Simulation summary

At the one-shot HSE06 on r²SCAN+rVV10 orbitals and geometries level, a free-standing (010) film of 6 cation layers cut from non-polar orthorhombic (Pbcn) ZrO2 (indexed on a 5.0 × 5.6 × 5.2 Å cell, with 1 H2O taken up on each face per 26 Å² cell) (remark: not checked against measurements; the Pbcn crystal isn't quite a minimum; it may have no barrier to the lower form; sensitive to the arrangement of H; only metastable; the k-mesh can miss a band edge) shows an ionisation energy (mean of both faces) of 8.23 eV, an electron affinity (mean of both faces) of 2.12 eV and a calculated band gap (counting any surface states) of 6.10 eV.